First-principles data

According to r2SCANh, orthorhombic BaPoO₃ [Imma] has a volume of 16.8 Å³/atom. At the r2SCAN level, monoclinic TaAuO₄ [P2₁/c] shows a volume of 12.3 Å³/atom. According to r2SCAN, orthorhombic Pd₆LaSi₃ [Cmcm] has a volume of 16.4 Å³/atom. At the r2SCAN+rVV10 level, NiSi2S5 [C2/m] shows a volume of 20.7 Å³/atom. According to HSEsol, orthorhombic PaRbS₃ [Pnma] has a volume of 28.7 Å³/atom. At the r2SCAN+rVV10 level, tetragonal TaBF₈ [I4̄2m] shows a volume of 11.9 Å³/atom. According to r2SCAN+rVV10, cubic TlCs₂Sb [Fm3̄m] has a volume of 43.4 Å³/atom. According to r2SCAN+U, tetragonal MnBa₂O₄ [I4/mmm] has a volume of 14.6 Å³/atom.